DFT results

According to transition-state theory on r²SCAN+rVV10, (cyclopentadienyl)tris(dimethylamido)hafnium adsorbed on a full inhibitor layer of 2,2,6,6-tetramethyl-3,5-heptanedione (enol) (bound by Hthd + NH2* → C11H19O2* + NH3; 1.7 per nm²) on a-Si3N4 surface bearing 4.3 NH2 groups and 4.3 NH groups per nm² (1.16 nm² surface unit cell, gas-phase pressure of 10 Pa) (remark: not checked against measurements; one patch of a glass that a learned potential made; the slab has a lower form; with estimated vibrations) has a log10 of the equilibrium fractional coverage by the intact molecule, ignoring reactions (250 °C) of -9.0.

At the transition-state theory on r²SCAN+rVV10 level, tetrakis(dimethylamido)molybdenum adsorbed on a full inhibitor layer of acetylacetone (enol) (bound by Hacac → C5H7O2* + ½ H2; 3.4 per nm²), less one molecule per cell, on bare TiN(100) slab (1.78 nm² surface unit cell, gas-phase pressure of 10 Pa) (remark: not checked against measurements; with estimated vibrations) shows a log10 of the equilibrium fractional coverage by the intact molecule, ignoring reactions (250 °C) of -8.9.

According to transition-state theory on optB88-vdW//r²SCAN+rVV10, tetrakis(tert-butoxo)hafnium adsorbed on a full inhibitor layer of butylphosphonic acid (bound by BuPO3H2 + OH* → PC4H10O3* + H2O; 3.4 per nm²), less one molecule per cell, on amorphous SiO2 with 4.1 OH per nm² (1.45 nm² cell, gas at 10 Pa) (remark: not checked against measurements; one patch of a glass that a learned potential made; the slab has a lower form; with estimated vibrations) has a log10 of the equilibrium fractional coverage by the intact molecule, ignoring reactions (250 °C) of -5.6.

According to transition-state theory on rev-vdW-DF2//r²SCAN+rVV10, bis(ethylbenzene)molybdenum adsorbed on a full inhibitor layer of pyridine (bound by pyridine → C5H4N* + ½ H2; 4.6 per nm²) on bare Mo(110) (1.54 nm² cell, gas at 10 Pa) (remark: not checked against measurements; a structure isn't fully relaxed; with estimated vibrations) has a log10 of the equilibrium fractional coverage by the intact molecule, ignoring reactions (250 °C) of -8.9.

At the transition-state theory on rev-vdW-DF2//r²SCAN+rVV10 level, (1-ethyl-1,4-cyclohexadiene)(ethylbenzene)ruthenium adsorbed on a full inhibitor layer of ethanol (bound by EtOH → C2H5O* + ½ H2; 5.7 per nm²) on bare Ru(0001) surface (1.57 nm² surface unit cell, gas-phase pressure of 10 Pa) (remark: not checked against measurements; with estimated vibrations) shows a log10 of the equilibrium fractional coverage by the intact molecule, ignoring reactions (250 °C) of -9.6.

At the transition-state theory on rev-vdW-DF2//r²SCAN+rVV10 level, benzaldehyde adsorbed on amorphous Al2O3 film surface with an areal OH density of 7.2/nm² (1.11 nm² surface unit cell, gas-phase pressure of 10 Pa) (remark: not checked against measurements; one patch of a glass that a learned potential made; the slab has a lower form) shows a log10 of the equilibrium fractional coverage by the intact molecule, ignoring reactions (250 °C) of -4.3.

At the transition-state theory on optB88-vdW//r²SCAN+rVV10 level, HfCl4 adsorbed on a full inhibitor layer of CF3COOH (bound by CF3COOH → C2OF3* + O* + ½ H2; 3.4 per nm²), less one molecule per cell, on bare W(110) surface (1.48 nm² surface unit cell, gas-phase pressure of 10 Pa) (remark: not checked against measurements; with estimated vibrations) shows a log10 of the equilibrium fractional coverage by the intact molecule, ignoring reactions (250 °C) of -2.9.

At the transition-state theory on ωB97M-V//r²SCAN+rVV10 level, tetrakis(dimethylamido)hafnium adsorbed on a full inhibitor layer of ethanethiol (bound by EtSH + OH* → C2H5S* + H2O; 3.3 per nm²) on amorphous HfO2 with 6.7 OH per nm² (1.19 nm² cell, gas at 10 Pa) (remark: not checked against measurements; one patch of a glass that a learned potential made; with estimated vibrations) shows a log10 of the equilibrium fractional coverage by the intact molecule, ignoring reactions (250 °C) of -13.0.